MgC₂ (magnesium dicarbide) in #136, Co incorporated on the Mg sublattice, on 1 of 16 sublattice sites by r2SCAN+rVV10 => M_tot per cell 1 μB, max. atomic spin moment m_s 1.034 μB